Computed values

Compound, Symmetry, System, Functional, Result, experimental value
Cu2InGaO4, No. 164, "Zn_{Ga}, 1-in-4 replacement", PBE, unit-cell edge length a 3.210 Å; c 11.64 Å; mean distance between the dopant and its 6 nearest neighbours 2.174 Å; relative variation of the volume per atom 0.926 %, -
MgCdZnO3, P3m1, -, PBE, unit-cell edge length a 3.141 Å; c 7.807 Å, -
NbMoS2Se2, No. 156, -, r2SCAN+D3(BJ), unit-cell edge length a 3.316 Å; c 25.05 Å, -
Li2ZrRh4Bi, No. 166, "Ag_{Rh} (14-fold site), 25% Ag-doped", PBE, unit-cell edge length a 4.448 Å; c 23.39 Å; mean distance between the dopant and its 14 nearest neighbours 3.049 Å; relative variation of the volume per atom 6.683 %, -
TiMoSe2Te2, No. 156, -, rev-vdW-DF2, unit-cell edge length a 3.496 Å; c 13.36 Å, -
rutile SnO2, No. 136, -, PBE, unit-cell edge length a 4.816 Å; c 3.230 Å; mass per unit volume 6.680 g cm⁻³; average nearest-neighbour interatomic distance 2.084 Å; min. internuclear distance 2.084 Å, "a = 4.738, c = 3.188 Å (rutile, 299 K, X-ray diffraction), density 6.95 g/cm³ (298 K)"
SnGe6Si3, Cm, "P substituting for Si (site 1 of 3), 1 in 9", PBEsol, unit-cell edge length a 13.27 Å; unit-cell edge length b 4.049 Å; c 9.828 Å; mean distance between the dopant and its 4 nearest neighbours 2.387 Å; relative variation of the volume per atom 0.090 %, -
C15 CaPd2, No. 227, -, PBEsol, unit-cell edge length a 7.607 Å, a = 7.652 Å (C15)